Computed values

crystal & system & functional & remark & result \\
\hline
amorphous multicomponent oxide with In, Ga and Zn cations in a mole ratio of 2:2:1 & O atom (neighbours In at 2.02 Å (which has 5 O), In at 2.06 Å (5 O), In at 2.32 Å (6 O)), defect-free, melt-quenched sample 3 & HSE06 ΔSCF on r²SCAN geometries & not checked against measurements; a learned potential made the glass & O 1s core-level binding energy shift relative to the O average in the defect-free film -0.12 eV \\
TiN(111) slab capped by a complete O plane in place of the next N plane, with one O–H bond per three capping O atoms & O atom (bonded to H, and to Ti of the surface) of intact adsorbed OH, adsorbate coverage of 1.08 per nm² & PBEsol ΔSCF on r²SCAN+rVV10 geometries & not checked against measurements; an idealized termination; at best metastable, as a reacted form is lower; a bond of the surface opens & ΔBE(O 1s) vs. O bonded to 2 H in gas-phase H₂O, after adding the work function Φ of the adsorbate-free surface -4.01 eV \\